{"compound": "tetragonal LiO", "space_group": "P4_2/mnm", "method": "r2SCAN meta-GGA", "static dielectric constant": 5}
{"compound": "tetragonal ZnHfN2", "space_group": "I-42d", "system": "under biaxial strain of +2.4% in the (001) plane", "method": "r2SCAN+D3(BJ)", "static dielectric constant": 11}
{"compound": "monoclinic LuScSe2O6F2", "space_group": "Pm", "method": "r2SCAN meta-GGA", "static dielectric constant": 9}
{"compound": "rhombohedral YScO3", "space_group": "R3c", "measured": "YScO3 (amorphous): static permittivity 17 (film)", "method": "GGA-PBEsol", "static dielectric constant": 19}
{"compound": "monoclinic SrGa2O4", "space_group": "P2_1", "system": "keeping the SrAl2O4 lattice", "measured": "unstrained SrGa2O4 (phase not stated): static permittivity 9.2 (ceramic, at microwave frequency, sintered at 1275 C)", "method": "GGA-PBEsol", "static dielectric constant": 9}
{"compound": "orthorhombic perovskite SrZrO3", "space_group": "Pnma", "measured": "static permittivity 38 (ceramic, 293 K)", "method": "GGA-PBEsol", "static dielectric constant": 37}
{"compound": "rhombohedral SrCaPBr", "space_group": "R3m", "method": "GGA-PBEsol", "static dielectric constant": 13}
{"compound": "rhombohedral SrLaPSe", "space_group": "R3m", "system": "under biaxial strain of -0.8% in the (0001) plane", "method": "r2SCAN meta-GGA", "static dielectric constant": 18}
{"compound": "CsTaOBrF3", "space_group": "P1", "method": "r2SCAN+D3(BJ)", "static dielectric constant": 7}
{"compound": "cubic pyrochlore Ca2Ta2O7", "system": "-3% axial strain in the [111] direction", "measured": "unstrained Ca2Ta2O7 (monoclinic weberite polytype): static permittivity 22.6 (ceramic, microwave frequency, corrected for porosity)", "method": "r2SCAN meta-GGA", "static dielectric constant": 82}
{"compound": "Cs2Li4AsSb", "space_group": "Pmm2", "method": "GGA-PBEsol", "remark": "doubtful", "static dielectric constant": 12}
{"compound": "Pb2HfSnO6", "space_group": "R3", "method": "r2SCAN meta-GGA", "static dielectric constant": 11}
{"compound": "rhombohedral InGa6P7", "space_group": "R3m", "method": "GGA-PBEsol", "remark": "doubtful", "static dielectric constant": 13}
{"compound": "monoclinic CdMgZnSSe2", "space_group": "Cc", "system": "+0.75% axial strain in the [010] direction", "method": "r2SCAN meta-GGA", "static dielectric constant": 8}
{"compound": "Pb4CdTeSe4", "space_group": "I4/m", "method": "GGA-PBEsol", "remark": "doubtful", "static dielectric constant": 112}
{"compound": "orthorhombic ordered CsK1.5Na0.5H2Br", "space_group": "Amm2", "method": "GGA-PBEsol", "static dielectric constant": 6}